Calculated properties

Task: estimate the GLLB-SC result for the (110) surface of zinc-blende CdSe (space group F-43m) (6.6 Å film).
Answer: calculated band gap 2.70 eV
Measurements on bulk CdSe (sphalerite, F-43m) find a band gap of 1.7 eV (300 K, direct).

Q: What does r2SCAN give for Ta2WCN2 (space group Amm2, #38) (remark: doubtful)?
A: The N(E) within ~0.4 eV of EF is 0.126 states/eV per atom.

Q: What does PBE give for the (001) surface of HfZr2N3 (space group Immm) (4.9 Å film)?
A: The E_vac − EF is 3.20 eV.

Q: What does rev-vdW-DF2 give for an atomically thin sheet of yttrium monochloride (space group R-3m, #166) (1 layer thick)?
A: The formation enthalpy is -1.56 eV per atom.

Q: What does PET-OMat-S (machine-learned potential) give for an atomically thin sheet of Sn2ZrPtS8?
A: The ΔE_mix vs. isostructural 2D SnPtS4 and 2D SnZrS4 is 29.69 meV/atom.

Task: estimate the MACE-MPA-0 (machine-learned potential) result for Co3Ag3Cu3In2Pd (space group P3m1, #156).
Answer: V/N 16.7 Å^3/atom

Q: What does r2SCAN give for a neutral Na interstitial in KNa4Cl5 (space group C2/m, #12) (simulation box of 30 atoms) (remark: doubtful: the moment doesn't fit the electron count, so bands are partly filled on this k-mesh)?
A: The calculated widest gap in the density of states around EF is 5.257 eV and the calculated energy separation between the highest filled and lowest empty states is 0.000 eV.

Q: What does PET-OMat-S (machine-learned potential) give for tungsten disulfide (space group P63/mmc, #194) (remark: doubtful: it includes the strain energy of another functional's geometry)?
A: The formation enthalpy is -0.80 eV per atom.
As measured, it has a formation enthalpy of -259.4 kJ/mol (C7, 298.15 K).